Crystal & Functional & Nearest-neighbour I_ads–Ni_surf distance [Å] & Nearest-neighbour Si_ads–Ni_surf distance [Å] & Shortest bond from adsorbate Si to surface Si [Å] & Nearest-neighbour C_ads–Ni_surf distance [Å] & d_I–Si of the adsorbed species [Å] & d_Si–C of the adsorbed species [Å] \\
\hline
cyclo[CH(SiI₂)CHCHCHCH] on the Ni termination of δ-Ni₂Si(100) (cell axes b < a < c) & rev-vdW-DF2 & 2.53 & 2.28 & 2.83 & 2.07 & 2.82 & 1.94 \\